DFT results

aqueous-phase hydrolysis of the Ge-O linkage by H3O⁺ in the Ge(OH)3-OGeH3 cluster representing GeO2, associative attack at 1 molar etchant, with 3 more water molecules included explicitly; PBE0-D3(BJ)/SMD//B3LYP-D4 (remark: this method missed its lab check; the change with temperature is unreliable; probably too high, as the hydronium must stay beside the bond); per-bond log10 TST rate (rate in s⁻¹) for 1 M etchant at T = 80 °C 3.2; per-bond log10 TST rate (rate in s⁻¹) for 1 M etchant at T = 160 °C 2.9
aqueous-phase B–F bond scission of [B(OH)3-F]⁻ by OH⁻, dissociative reaction path, 1 M etchant, 3 added explicit waters; r2SCAN-D4/SMD//B3LYP-D4 (remark: this method missed its lab check; the change with temperature is unreliable; continuum solvation is poor at so high a charge); per-bond log10 TST rate (rate in s⁻¹) for 1 M etchant at T = 80 °C 4.4
breaking of the Si-Si bond by HF in aqueous solution (SiGe modeled as the cluster SiH(GeH3)(SiH3)-SiH3), associative attack at 1 molar etchant, with 3 more water molecules included explicitly; ωB97M-V/C-PCM//B3LYP-D4 (remark: this method missed its lab check; the change with temperature is unreliable); per-bond log10 TST rate (rate in s⁻¹) for 1 M etchant at T = 80 °C -7.7
OH⁻-induced splitting of the Hf–O bond in a water-solvated hafnium silicate cluster (HfF3-OSi(OH)3), hydrolytic pathway, 1 M etchant, 3 added explicit waters; r2SCAN-D4/SMD//B3LYP-D4 (remark: this method missed its lab check; the change with temperature is unreliable; rough, as its top isn't a saddle; the metal has fewer neighbors than in many solids, so may react far more easily than its film; the metal may hold too few waters; ωB97M-V's barriers on metals are below measured ones; forms with a further bridge, which can be much lower, were left out); per-bond log10 TST rate (rate in s⁻¹) for 1 M etchant at T = 80 °C 5.4
the aqueous cleavage of the Si-Si bond of SiH(OH)-Si on an edge of a ten-atom cage cut from silicon and capped with H, as on a (100) face (a cluster model of silicon) by HF2⁻, 3 further explicit waters, etchant at 1 mol/L, associative path; LC-ωPBE-D3(BJ)/SMD//B3LYP-D4 (remark: this method missed its lab check; the change with temperature is unreliable; the vibrations don't confirm a saddle); per-bond log10 TST rate (rate in s⁻¹) for 1 M etchant at T = 80 °C -0.8
attack of aqueous HF2⁻ on the SiGe cluster model SiH2(OH)-Si(SiH3)2GeH3 with cleavage of the Si–Si bond, associative attack at 1 molar etchant, with 3 more water molecules included explicitly; ωB97M-V/C-PCM//B3LYP-D4 (remark: this method missed its lab check; the change with temperature is unreliable; rough, as its top isn't a saddle); per-bond log10 TST rate (rate in s⁻¹) for 1 M etchant at T = 80 °C -2.1
Si–Ge bond cleavage by aqueous HF2⁻ in Si(OSiH3)(GeH3)2-GeH3 (a cluster model of SiGe beneath its native oxide), associative attack at 1 molar etchant, with 3 more water molecules included explicitly; ωB97M-V/C-PCM//B3LYP-D4 (remark: this method missed its lab check; the change with temperature is unreliable; rough, as its top isn't a saddle; ωB97M-V's barriers for Ge and SiGe are far above those from measured etch rates); per-bond log10 TST rate (rate in s⁻¹) for 1 M etchant at T = 80 °C 2.0
aqueous cleavage of the Si-O bond of Si(CH3)3-OSi(OH)3 (a cluster model of a silylated oxide or low-k film) by F⁻, associative attack at 1 molar etchant, with 3 more water molecules included explicitly; r2SCAN-D4/SMD//B3LYP-D4 (remark: this method missed its lab check; the change with temperature is unreliable); per-bond log10 TST rate (rate in s⁻¹) for 1 M etchant at T = 80 °C -2.0
the aqueous cleavage of the Si-O bond of Si(OH)3-OB(OH)2 (a cluster model of borosilicate glass) by acid hydrolysis with H3O⁺, 3 further explicit waters, etchant at 1 mol/L, associative path; r2SCAN-D4/SMD//B3LYP-D4 (remark: this method missed its lab check; the change with temperature is unreliable; probably too high, as the hydronium must stay beside the bond); per-bond log10 TST rate (rate in s⁻¹) for 1 M etchant at T = 80 °C -0.1; per-bond log10 TST rate (rate in s⁻¹) for 1 M etchant at T = 160 °C 0.4
oxidation by aqueous H2O2 of the Si-Si bond at a (100)-like SiH(OH)-Si edge site of the H-terminated Si10 cage model of silicon, 3 additional explicit water molecules, 1 M etchant, stepwise oxidation; LC-ωPBE-D3(BJ)/SMD//B3LYP-D4 (remark: this method missed its lab check; the change with temperature is unreliable); per-bond log10 TST rate (rate in s⁻¹) for 1 M etchant at T = 80 °C -4.4
Si–O bond-breaking reaction in the etching of SiO2 by aqueous HF2⁻ with NH4⁺, modeled by the Si(OSiH3)2F-OSiH3 cluster, with 3 extra water molecules treated explicitly, 1 mol L⁻¹ preassembled etchant, via an associative pathway; LC-ωPBE-D3(BJ)/SMD//B3LYP-D4 (remark: this method missed its lab check; the change with temperature is unreliable); log10 of the per-bond transition state theory rate in s⁻¹ at 80 °C with 1 M preformed etchant complex 2.4
aqueous-phase reaction of the [B(OH)2F-F]⁻ anion with water to break the B-F bond, 3 further explicit waters, in pure water, dissociative path; ωB97M-V/C-PCM//B3LYP-D4 (remark: this method missed its lab check; the change with temperature is unreliable); per-bond log10 TST rate (rate in s⁻¹) in water alone at T = 80 °C 3.8; per-bond log10 TST rate (rate in s⁻¹) in water alone at T = 160 °C 4.0
Si–C bond scission by water in the low-k SiOCH cluster model Si(OH)3–CH3 under aqueous conditions, associative pathway in pure water, 3 extra explicit H2O; r2SCAN-D4/SMD//B3LYP-D4 (remark: this method missed its lab check; the change with temperature is unreliable); per-bond log10 TST rate (rate in s⁻¹) in water alone at T = 80 °C -16.1; per-bond log10 TST rate (rate in s⁻¹) in water alone at T = 160 °C -12.6
wet chemical oxidation of the Si-Ge bond in SiGe (cluster model SiH2(GeH3)-GeH3) by aqueous H2SO5, 3 extra explicit H2O, preassociated etchant at 1 mol/L, concerted oxidation; r2SCAN-D4/SMD//B3LYP-D4 (remark: this method missed its lab check; the change with temperature is unreliable; ωB97M-V's barriers for Ge and SiGe are far above those from measured etch rates); log10 of the per-bond transition state theory rate in s⁻¹ at 80 °C with 1 M preformed etchant complex -0.8; log10 of the per-bond transition state theory rate in s⁻¹ at 130 °C with 1 M preformed etchant complex -0.1
rupture of the Si–N bond of Si(NH2)3-NH2 (a model cluster for silicon nitride) by a water molecule with the aid of ethane-1,2-diamine in aqueous solution, associative attack at 1 molar etchant, with 3 more water molecules included explicitly; LC-ωPBE-D3(BJ)/SMD//B3LYP-D4 (remark: this method missed its lab check; the change with temperature is unreliable; ωB97M-V's Si-N barriers are far below those from measured etch rates); per-bond log10 TST rate (rate in s⁻¹) for 1 M etchant at T = 80 °C 2.5
aqueous oxidation of the Si-H bond of Si(BH3⁻)(SiH3)(OH)-H (a cluster model of silicon with boron) by HO2⁻, 3 additional explicit water molecules, 1 M etchant, stepwise oxidation; DLPNO-CCSD(T)/CBS//B3LYP-D4 plus ωB97M-V/SMD solvation (remark: this method missed its lab check; the change with temperature is unreliable; continuum solvation is poor at so high a charge); per-bond log10 TST rate (rate in s⁻¹) for 1 M etchant at T = 80 °C -1.2
aqueous oxidation of the Si-Si bond of Si(BH3⁻)(SiH3)(OH)-SiH3 (a cluster model of silicon with boron) by HO2⁻, 3 additional explicit water molecules, 1 M etchant, stepwise oxidation; r2SCAN-D4/SMD//B3LYP-D4 (remark: this method missed its lab check; the change with temperature is unreliable; continuum solvation is poor at so high a charge); per-bond log10 TST rate (rate in s⁻¹) for 1 M etchant at T = 80 °C 6.3
hydrolytic scission, facilitated by aqueous H3PO4, of the silicon–nitrogen bond in SiH2(NH2)-NHSiH3 (a cluster representing hydrogen-rich nitride or polysilazane), associative attack at 1 molar etchant, with 3 more water molecules included explicitly; LC-ωPBE-D3(BJ)/SMD//B3LYP-D4 (remark: this method missed its lab check; the change with temperature is unreliable; probably overstates the barrier, as another protonated group would leave first; ωB97M-V's Si-N barriers are far below those from measured etch rates); per-bond log10 TST rate (rate in s⁻¹) for 1 M etchant at T = 80 °C 7.4; per-bond log10 TST rate (rate in s⁻¹) for 1 M etchant at T = 160 °C 8.5
the aqueous cleavage of the Si-O bond of Si(OH)3-OGe(OH)3 (a cluster model of SiGe's oxide) by water (helped by H3PO4), 3 further explicit waters, etchant at 1 mol/L, associative path; r2SCAN-D4/SMD//B3LYP-D4 (remark: this method missed its lab check; the change with temperature is unreliable); per-bond log10 TST rate (rate in s⁻¹) for 1 M etchant at T = 80 °C 1.0; per-bond log10 TST rate (rate in s⁻¹) for 1 M etchant at T = 160 °C 0.9
aqueous cleavage of the Si-Si bond of SiH(NH2)2-SiH3 (a cluster model of silicon-rich nitride) by OH⁻, associative attack at 1 molar etchant, with 3 more water molecules included explicitly; r2SCAN-D4/SMD//B3LYP-D4 (remark: this method missed its lab check; the change with temperature is unreliable); per-bond log10 TST rate (rate in s⁻¹) for 1 M etchant at T = 80 °C 5.5
Si-O bond breaking on silicon (modeled by the cluster SiH2(SiH3)-OH) by an aqueous HF etchant, associative attack at 1 molar etchant, with 3 more water molecules included explicitly; LC-ωPBE-D3(BJ)/SMD//B3LYP-D4 (remark: this method missed its lab check; the change with temperature is unreliable); per-bond log10 TST rate (rate in s⁻¹) for 1 M etchant at T = 80 °C 3.0
aqueous cleavage of the Si-F bond of Si(OSiH3)3-F (a cluster model of fluorinated SiO2) by water, associative pathway in pure water, 3 extra explicit H2O; DLPNO-CCSD(T)/CBS//B3LYP-D4 plus ωB97M-V/SMD solvation (remark: this method missed its lab check; the change with temperature is unreliable); per-bond log10 TST rate (rate in s⁻¹) in water alone at T = 80 °C -1.4; per-bond log10 TST rate (rate in s⁻¹) in water alone at T = 160 °C -0.6
Si-O bond breaking by HF2⁻(aq) in SiO2 modeled as a SiF3-OSi(OSiH3)3 cluster, associative attack at 1 molar etchant, with 3 more water molecules included explicitly; LC-ωPBE-D3(BJ)/SMD//B3LYP-D4 (remark: this method missed its lab check; the change with temperature is unreliable; rough, as its top isn't a saddle); per-bond log10 TST rate (rate in s⁻¹) for 1 M etchant at T = 80 °C 6.9
aqueous cleavage of the Si-N bond of SiF-NH at a corner of the cage Si4(NH)6, whose other corners bear H (a cluster model of silicon nitride) by acid hydrolysis with H3O⁺, associative attack at 1 molar etchant, with 3 more water molecules included explicitly; LC-ωPBE-D3(BJ)/SMD//B3LYP-D4 (remark: this method missed its lab check; the change with temperature is unreliable; ωB97M-V's Si-N barriers are far below those from measured etch rates); per-bond log10 TST rate (rate in s⁻¹) for 1 M etchant at T = 80 °C 9.4; per-bond log10 TST rate (rate in s⁻¹) for 1 M etchant at T = 160 °C 8.2